First-principles data

| Crystal | Space group | Case | Method | Result | measured |
|---|---|---|---|---|---|
| NpNi4Cd | F-43m, cubic | - | r2SCAN | average volume change per H atom added 5.1 Å^3 | - |
| cesium stannate (Cs2SnO3) | Cmcm, orthorhombic | - | r2SCAN+rVV10 | ρ_calc 5.73 g/cm³; energy above the convex hull of competing phases -62 meV per atom; energy of cohesion 4.10 eV/atom | - |
| KCdP7 | R3 | - | r2SCAN | ΔEf -0.21 eV/atom | - |
| Fe2F7 | I4/mmm | - | r2SCAN+U | ρ_calc 3.52 g/cm³; energy above the convex hull of competing phases 45 meV per atom | - |
| K2AgPtCl6 | P21/c | - | HSEsol | calculated band gap 0.98 eV | - |
| ZnTiTa2O8 | P2, monoclinic | - | r2SCANh | atomic volume 10.9 Å³/atom | - |
| FrSbS2 | P2_1/c, monoclinic | - | r2SCAN+rVV10 | calculated smallest valence-to-conduction band separation at the same k-point 2.01 eV | - |
| CsCu3O4 | P4/mmm, tetragonal | - | r2SCAN | net magnetization 0.00 μB per atom | - |
| Zn4(ClO4)(NO3)7 | P3, trigonal | - | r2SCAN+rVV10 | ρ_calc 2.75 g/cm³; energy of cohesion 3.61 eV/atom | - |
| tantalum dioxide fluoride (TaO2F) | P4/mmm, tetragonal | - | r2SCAN | ΔEf -3.13 eV/atom | - |
| Ag3Ni2Cl10 | C2/m, monoclinic | - | r2SCAN+U+rVV10 | largest atom-resolved magnetic moment 1.68 Bohr magnetons; magnetization 0.00 T; energy gain of the FM state over the most stable alternative spin configuration -13 meV per magnetic atom | - |
| As8P8Te4 | P-1, triclinic | no spin | r2SCAN | ΔEf 0.03 eV/atom | - |
| Al3BO6 | P-1, triclinic | - | r2SCAN+U | ΔEf -3.13 eV/atom | - |
| tellurium(IV) oxide (TeO2) | P-3, trigonal | - | r2SCAN+rVV10 | calculated band gap 0.82 eV | TeO2 (amorphous): optical gap 3.44 eV |
| MoB3P5 | P3m1, trigonal | compare: mixture | PBEsol against the same mixture | energy above the competing phase assemblage at the GGA-PBEsol level 51 meV per atom | - |
| orthorhombic NaClO4 | Cmcm | - | r2SCAN | ρ_calc 2.57 g/cm³; energy above the convex hull of competing phases 66 meV per atom; energy of cohesion 2.94 eV/atom | density 2.5 g/cm³ (orthorhombic, single crystal), cohesive energy 2.818 eV per atom |